Within PBEsol, SnZrBa₂O₆ (P4/mmm) is found to have a CBM effective mass of 0.40 mₑ. CdHgZn2S4 (P3m1) was studied in r2SCAN, where its CBM effective mass equals 0.14 mₑ. Ag2TaNbO6 (R3) was studied in PBE, where its CBM effective mass equals 0.84 mₑ. Within rVV10, MnSbS₃ (R3̄) (-2.4% biaxial strain in the (0001) plane) is found to have a CBM effective mass of 0.82 mₑ. Within TASK, PbSi3C4 (P3m1) is found to have a CBM effective mass of 0.33 mₑ. Within PBEsol, lithium orthophosphate (Li₃PO₄) (I4/mmm) is found to have a CBM effective mass of 1.04 mₑ. Tl3SbTe3 (R3m) was studied in PBE, where its CBM effective mass equals 0.20 mₑ. Within PBE, Al₂Ga₂GeO₈ (C2/m) (-2.4% uniaxial strain along [001]) is found to have a CBM effective mass of 0.32 mₑ. rhombohedral potassium metaniobate (+1% uniaxial strain along [11-20], other dimensions held) was studied in RPBE, where its CBM effective mass equals 0.92 mₑ. Within PBEsol, GaAlSc₂O₆ (Cm) (on the lattice of In2AlGaO6) is found to have a CBM effective mass of 0.48 mₑ. Mg₂GeO₂Se₂ (Cm) (-4.5% uniaxial strain along [010]) was studied in vdW-DF-C09, where its CBM effective mass equals 0.27 mₑ. GaB₃N₃P (Pmm2) (at 4 GPa) was studied in GLLB-SC (remark: doubtful), where its CBM effective mass equals 0.59 mₑ.